First-principles data

calcium tungstate(010) surface (P2/c, #13), 5.8 Å slab
functional: revTPSS
VBM depth below vacuum: 7.45 eV